Relaxed structures from a DFT study of an O vacancy near the interface of monoclinic ZrO2(001) on amorphous SiO2

They can include metastable forms and reference structures, such as a clean host or a free molecule. Learned potentials proposed many of the starting structures, and made any amorphous part.

A periodic cell (O355Si78Zr100, charge +1, net moment 1 μB), relaxed in HSE06:
533
Lattice="11.6852 11.6515 0 -11.4247 11.6515 0 0 0 26.6745" pbc="T T T"
O -0.974 1.842 0.132
O 0.527 4.131 0.078
O -3.497 8.977 0.125
O -8.062 11.418 0.107
O -0.704 13.527 0.13
O 0.748 15.834 0.072
O 3.053 20.378 0.085
O 1.196 6.846 0.182
O 2.942 8.721 0.179
O 8.036 8.876 0.157
O 3.568 11.389 0.303
O 6.257 15.555 0.297
O 1.39 18.478 0.264
O -5.22 15.807 0.357
O 0.63 9.395 0.513
O -8.635 13.946 0.534
O 0.731 21.039 0.523
O -1.866 5.327 0.565
Zr -5.759 11.511 0.638
O -3.867 11.944 0.639
O 7.564 12.007 0.61
O -1.709 16.976 0.64
O 3.033 13.981 0.747
O -5.997 7.038 0.757
O 5.457 7.074 0.849
Zr 5.753 11.312 0.826
Zr 3.752 18.518 0.915
Zr 3.531 6.802 1.02
Zr -1.438 9.085 0.98
Zr -1.336 20.718 1.017
Zr -3.818 4.499 1.201
Zr 0.785 2.247 1.259
Zr 0.953 13.932 1.335
Zr -3.615 16.138 1.286
Zr 9.282 12.441 1.403
Zr -2.187 12.45 1.422
Zr -6.661 14.839 1.421
Zr 0.142 5.649 1.593
Zr -9.108 10.192 1.579
Zr 4.825 14.975 1.56
Zr 0.289 17.316 1.639
Zr 6.905 7.954 1.723
Zr -4.653 8.074 1.676
Zr 2.429 10.141 1.663
O 3.671 4.908 1.802
O -10.212 11.977 1.815
O 1.382 11.994 1.844
O -3.013 14.348 1.839
O 8.506 14.406 1.83
O -5.66 9.812 1.859
O 3.775 16.685 1.875
O -0.804 7.426 2.027
O 6.006 9.757 1.994
O -0.674 19.08 2.069
O 5.521 13.115 2.226
O -3.768 6.194 2.45
O -1.331 10.79 2.427
O 10.162 10.798 2.42
O -5.917 13.098 2.376
O -3.622 17.834 2.517
O 0.915 3.812 2.565
O -8.244 8.437 2.578
O 1.062 15.489 2.611
O 3.312 8.424 2.659
O -2.844 8.726 2.731
O -0.652 1.758 2.768
O 1.745 6.316 2.806
O 8.711 8.711 2.771
O -7.675 11.037 2.836
O -0.49 13.424 2.787
O 6.466 15.717 2.84
O 3.953 10.992 2.866
O -5.054 15.664 2.879
O 1.785 17.986 2.923
O -1.105 5.184 3.258
O 1.25 9.819 3.334
O -3.203 12.212 3.295
O 8.271 12.218 3.271
O -7.863 14.512 3.262
O -0.988 16.829 3.3
O 1.378 21.479 3.283
O 3.74 14.596 3.4
O -5.607 7.663 3.488
O 5.953 7.613 3.552
Zr 2.66 4.644 3.733
Zr -1.963 7.029 3.737
Zr -11.205 11.67 3.691
Zr 0.35 11.666 3.72
Zr -4.202 13.947 3.739
Zr 7.369 13.999 3.725
Zr -6.67 9.434 3.772
Zr 2.755 16.372 3.826
Zr -1.831 18.684 3.786
Zr 4.902 9.387 3.851
Zr -2.805 10.391 4.119
Zr 8.74 10.398 4.122
Zr -7.419 12.709 4.058
Zr 4.125 12.711 4.064
Zr -0.592 3.396 4.178
Zr -5.178 5.774 4.197
Zr 1.796 7.98 4.193
Zr -0.482 15.06 4.225
Zr -5.046 17.359 4.237
Zr 1.914 19.688 4.162
O -9.471 12.436 4.449
O -2.616 3.055 4.533
O 4.37 5.408 4.53
O -4.828 10.111 4.476
O 6.731 10.086 4.529
O 2.095 12.445 4.457
O 4.508 17.118 4.534
O -0.225 7.607 4.603
O -2.486 14.706 4.56
O -0.096 19.273 4.633
O 6.022 13.005 4.997
O 1.311 3.674 5.129
O -3.276 5.996 5.128
O -0.929 10.654 5.079
O 10.614 10.666 5.061
O -5.522 12.988 5.057
O -7.889 8.341 5.182
O 3.675 8.312 5.231
O 1.435 15.333 5.178
O -3.143 17.636 5.176
O -0.296 1.486 5.371
O 2.102 6.123 5.44
O -2.498 8.453 5.405
O -7.106 10.807 5.386
O 4.448 10.796 5.418
O -0.159 13.124 5.389
O -4.743 15.453 5.445
O 6.813 15.464 5.409
O -2.373 20.104 5.436
O 2.243 17.777 5.486
O -3.202 11.414 5.94
O 8.347 11.436 5.93
O -7.802 13.72 5.932
O -0.976 4.431 5.977
O 1.38 9.039 5.963
O 3.758 13.671 5.978
O -0.847 16.079 6.022
O 1.506 20.721 5.951
O 6.006 6.643 6.109
O -5.537 6.68 6.075
Zr 1.611 1.745 6.331
Zr -5.206 11.047 6.336
Zr -3.002 4.095 6.389
Zr 3.966 6.397 6.441
Zr -0.605 8.683 6.397
Zr 6.352 11.038 6.356
Zr 1.742 13.394 6.361
Zr -2.874 15.735 6.421
Zr 4.111 18.067 6.439
Zr -0.473 20.333 6.412
Zr 10.112 12.08 6.734
Zr 5.485 14.431 6.737
Zr 0.775 5.102 6.822
Zr -3.781 7.419 6.823
Zr -8.415 9.74 6.782
Zr 3.136 9.729 6.81
Zr -1.446 12.07 6.754
Zr -6.07 14.418 6.754
Zr -3.659 19.054 6.846
Zr 0.912 16.757 6.861
O -4.752 9.21 7.146
O -9.377 11.544 7.083
O 2.16 11.528 7.09
O 4.418 4.567 7.194
O 6.796 9.201 7.163
O -2.363 13.907 7.193
O 9.19 13.92 7.169
O 4.545 16.225 7.179
O -0.133 6.91 7.278
O 0.003 18.565 7.303
O 1.651 3.389 7.744
O -0.598 10.368 7.681
O -5.18 12.715 7.688
O 6.371 12.725 7.663
O -0.472 22.03 7.668
O -2.924 5.715 7.789
O -7.523 8.04 7.802
O 4.027 8.023 7.827
O 1.79 15.036 7.774
O -2.791 17.358 7.83
O 0.117 1.289 7.988
O -6.709 10.597 7.976
O 4.845 10.592 7.992
O 0.249 12.94 8.009
O -4.328 15.295 8.05
O 7.224 15.306 8.019
O 2.481 5.952 8.078
O -2.104 8.252 8.085
O 2.622 17.608 8.096
O -1.975 19.901 8.1
O 8.998 11.735 8.534
O 2.148 21.029 8.539
O -0.322 4.744 8.649
O 2.018 9.375 8.557
O -2.548 11.729 8.552
O -7.124 14.1 8.573
O 4.458 14.117 8.585
O -4.838 7.098 8.714
O 6.716 7.089 8.74
O -0.183 16.396 8.684
Zr -10.447 11.209 8.926
Zr 1.101 11.203 8.944
Zr 8.11 13.55 8.938
Zr 3.352 4.241 9.027
Zr -5.829 8.887 8.994
Zr 5.721 8.877 9.009
Zr -3.441 13.542 8.965
Zr 3.489 15.896 9.036
Zr -1.231 6.569 9.127
Zr -1.105 18.223 9.151
Zr -6.688 12.259 9.323
Zr 4.863 12.262 9.318
Zr 0.157 2.923 9.41
Zr -2.106 9.922 9.402
Zr 9.451 9.934 9.387
Zr 0.294 14.572 9.44
Zr -4.394 5.26 9.462
Zr 2.514 7.615 9.507
Zr -4.263 16.903 9.493
Zr 2.644 19.279 9.498
O -8.693 11.899 9.709
O 2.858 11.907 9.71
O -4.094 9.6 9.789
O 7.465 9.592 9.789
O -1.84 2.443 9.915
O -1.704 14.089 9.943
O -6.278 16.575 9.921
O 5.283 16.597 9.902
O 0.536 7.159 9.974
O 0.676 18.81 9.98
O -0.228 10.225 10.247
O -0.096 21.885 10.223
O 2.02 3.212 10.341
O -4.799 12.512 10.295
O 6.759 12.509 10.271
O -2.534 5.415 10.416
O -7.108 7.813 10.425
O 4.444 7.805 10.445
O 2.165 14.859 10.363
O -2.405 17.07 10.464
O 0.48 0.997 10.6
O -6.357 10.31 10.568
O 5.2 10.298 10.571
O 0.611 12.642 10.622
O -4.016 14.965 10.584
O 7.533 14.968 10.555
O 2.867 5.638 10.674
O 3.006 17.288 10.683
O -1.772 7.963 10.8
O -1.631 19.602 10.808
O -7.078 13.294 11.101
O 4.481 13.271 11.108
O 2.256 20.569 11.149
O 2.123 8.914 11.153
O 9.039 11.047 11.173
O -2.523 11.051 11.184
O -0.226 3.913 11.283
O -0.082 15.553 11.312
Zr -2.272 3.663 11.624
O -4.79 6.192 11.579
Zr -9.086 12.866 11.581
Zr 2.473 12.86 11.595
O -4.671 17.834 11.595
Zr 4.751 5.963 11.687
Zr -4.436 10.55 11.671
Zr 7.131 10.529 11.665
Zr -2.134 15.305 11.657
Zr 4.891 17.625 11.675
Zr 0.11 8.32 11.777
Zr -5.258 13.879 11.835
Zr 6.308 13.868 11.811
Zr 0.251 19.956 11.779
Zr -7.68 9.548 11.94
Zr 3.876 9.536 11.946
Zr -0.729 11.631 11.9
Zr 10.836 11.629 11.877
Zr 1.556 4.633 12.07
Zr 1.71 16.279 12.085
O -3.963 8.847 12.444
O 7.617 8.831 12.447
O -8.507 11.235 12.376
O 3.044 11.223 12.382
Zr -3.078 7.113 12.473
O 5.171 15.521 12.51
Zr -2.938 18.741 12.48
O 1.474 6.926 12.606
O -6.393 15.53 12.551
O 1.619 18.583 12.621
O -0.34 21.563 12.726
O -0.494 9.914 12.751
O 2.557 2.92 12.891
O 7.384 12.344 12.912
O -4.184 12.353 12.934
O -1.739 13.303 12.894
O 9.828 13.31 12.857
O 2.709 14.561 12.915
O -7.525 7.783 13.039
O -2.135 4.99 13.125
O 4.01 7.774 13.055
O -6.063 10.625 13.142
O 5.511 10.611 13.123
O 7.805 14.748 13.06
O -3.758 14.754 13.087
O -10.744 12.26 13.214
O 0.802 12.253 13.239
O -1.973 16.609 13.168
O 3.301 5.442 13.31
O -0.982 7.116 13.255
O 3.458 17.105 13.307
O -0.843 18.751 13.261
Si 2.725 6.931 13.626
O -6.651 13.267 13.644
O 4.931 13.256 13.645
Si -7.414 14.778 13.592
Si 4.18 14.771 13.579
Si 2.881 18.592 13.627
O 0.459 4.823 13.675
Si -3.144 13.384 13.708
Si 8.426 13.379 13.675
O 0.625 16.475 13.693
Si -0.896 5.616 13.986
Si -0.735 17.259 14.009
O 1.573 9.849 14.315
Si -6.389 11.727 14.283
Si 5.196 11.709 14.268
O 1.73 21.516 14.302
O -3.366 7.027 14.457
Si -10.738 11.321 14.519
Si 0.817 11.318 14.546
O -3.236 18.634 14.464
O 2.293 7.432 15.104
O 10.869 11.031 15.103
O 3.953 11.123 15.074
O -7.633 11.168 15.106
O -7.523 15.219 15.098
O 4.151 15.266 15.068
O 2.469 19.109 15.107
O -0.666 11.055 15.187
O -3.237 13.379 15.331
O 8.341 13.371 15.295
O 6.285 11.915 15.427
O -5.302 11.953 15.441
O -1.078 5.371 15.581
Si 1.634 8.83 15.593
O -0.883 17.03 15.61
Si 1.78 20.499 15.581
O 9.083 9.123 15.712
O -2.459 9.165 15.733
O -9.941 11.996 15.777
O 1.663 11.982 15.776
Si -3.201 7.718 15.892
Si -3.065 19.319 15.903
O 0.244 20.338 16.039
O 0.113 8.703 16.101
Si -0.943 21.457 16.102
Si -1.067 9.828 16.179
Si -8.646 11.197 16.345
Si 2.949 11.151 16.318
Si 7.051 13.048 16.269
Si -4.556 13.097 16.285
O -4.663 7.924 16.519
O 6.134 14.373 16.543
O -5.446 14.451 16.495
O 6.906 7.827 16.563
Si 4.746 15.234 16.553
Si -6.855 15.273 16.554
O 2.541 9.617 16.689
O -9.044 9.653 16.703
O 4.682 5.192 16.892
O 4.905 16.786 16.95
Si -1.186 5.829 17.127
O -2.396 6.897 17.063
O -2.24 18.524 17.077
Si -1.014 17.479 17.158
O 3.585 14.553 17.439
O -7.934 14.605 17.542
O 0.219 6.492 17.578
O 10.419 10.399 17.584
O 3.573 11.902 17.586
O -8.035 11.958 17.616
O 0.361 18.185 17.637
O -6.897 7.754 17.689
O 4.672 7.761 17.744
O -1.155 10.369 17.684
O 7.442 12.394 17.69
O -4.251 12.485 17.746
Si -5.412 8.425 17.838
Si 6.185 8.352 17.89
O 6.439 9.94 17.916
O -5.206 10.022 17.9
Si 4.395 17.864 18.05
Si 4.238 6.225 18.062
O -1.442 4.685 18.291
Si 3.19 13.284 18.339
O -1.253 16.316 18.309
O 2.823 17.724 18.32
O 2.669 6.179 18.377
Si -8.368 13.331 18.414
Si -4.512 11.219 18.749
Si 7.156 11.152 18.711
O 1.627 13.26 18.713
O 1.487 1.699 18.757
Si 1.169 6.435 18.879
Si 1.359 18.059 18.895
Si 10.183 10.684 19.139
Si -1.449 10.703 19.226
O 5.081 5.715 19.342
O 6.72 7.773 19.321
O -4.831 7.876 19.259
O 8.58 10.769 19.387
O -3.057 10.888 19.394
O 5.219 17.461 19.374
O 10.942 12.048 19.524
O -0.581 12.005 19.627
O 4.123 13.378 19.63
O 1.062 7.816 19.719
O -7.46 13.378 19.73
O 1.418 19.434 19.722
Si -0.76 4.395 19.767
O 0.633 5.223 19.814
Si -0.587 16.024 19.793
Si 0.382 1.475 19.921
O -5.592 11.501 19.918
O 6.081 11.511 19.854
Si 0.576 13.083 19.934
O 0.785 16.891 19.858
O -0.582 21.149 20.024
O -0.424 2.856 20.08
Si -5.318 6.625 20.146
O -0.198 14.488 20.087
Si 6.217 6.497 20.173
O -0.949 9.51 20.193
O -4.061 5.669 20.418
O -9.722 10.19 20.539
O -3.957 17.187 20.456
Si 5.088 12.525 20.586
Si 0.854 20.651 20.588
Si -6.611 12.448 20.73
Si 0 8.364 20.838
O -1.707 4.859 21.003
O -1.571 16.447 21.018
O 1.452 12.611 21.233
O 6.09 13.638 21.195
O -10.241 12.636 21.265
O 4.042 11.698 21.545
Si -3.155 5.125 21.633
O 5.512 6.871 21.595
O -5.992 7.067 21.563
O -7.745 11.644 21.605
O -5.618 13.402 21.561
Si -9.347 11.321 21.651
Si -3.029 16.649 21.662
O 5.339 16.113 21.911
O 0.899 8.955 22.063
O -6.166 15.902 22.076
O 0.67 20.224 22.145
Si 6.316 14.85 22.214
O -3.66 15.23 22.202
O 7.841 15.403 22.215
Si 2.631 12.149 22.252
Si -5.175 14.672 22.428
Si 5.197 17.58 22.6
Si 5.075 5.748 22.673
O -3.143 6.263 22.81
O -3.046 17.773 22.862
O -9.83 10.698 23.095
O 3.119 13.465 23.09
O 3.696 17.769 23.121
O 3.582 5.868 23.22
O 2.01 10.984 23.236
Si 1.021 9.682 23.489
Si 0.887 21.078 23.498
O 5.791 14.198 23.609
O -5.511 5.971 23.893
O -0.459 10.054 24.021
O -5.379 14.144 23.956
O -5.385 17.531 23.966
Si -4.084 6.683 24.075
Si 4.252 14.092 24.066
Si -3.97 18.255 24.123
O -0.538 21.557 24.076
O 7.234 8.186 24.347
O -4.276 8.26 24.335
O 10.334 12.346 24.44
O 1.612 16.903 24.372
O -0.197 2.985 24.506
O 1.694 4.758 24.452
O -3.015 10.485 24.535
O -1.041 12.428 24.457
O 0.212 14.665 24.495
Si 3.203 17.034 24.481
O 8.363 10.455 24.594
O 3.765 15.52 24.569
Si 3.223 5.203 24.659
O 1.525 8.661 24.66
O -7.896 13.09 24.669
O 1.484 20.141 24.677
O -0.807 5.494 24.847
Si 9.885 10.85 24.898
Si -1.507 10.919 24.877
O -0.851 17.013 24.881
Si -6.623 14.094 24.963
O -7.298 15.551 25.019
Si 0.32 4.384 25.144
Si 0.461 16.129 25.149
Si -0.366 1.61 25.293
Si -4.081 9.536 25.331
O 4.271 13.089 25.342
Si -0.039 13.321 25.313
O -3.382 6.056 25.412
Si 7.374 9.432 25.389
O -3.291 17.719 25.51
O -5.414 10.352 25.708
O 3.477 6.225 25.834
O -10.294 12.71 25.758
O 1.484 12.791 25.798
O 3.694 17.788 25.783
Si -1.821 6.227 25.868
O 6.032 10.184 25.852
Si -1.726 17.853 25.93
O -1.364 7.74 26.089
Si -8.656 12.741 26.061
O -1.193 19.342 26.134
Si 1.466 8.336 26.246
Si 3.049 12.759 26.33
Si 1.538 19.955 26.275
O -6.177 13.492 26.422
O 10.015 10.844 26.521
O -1.422 10.881 26.5
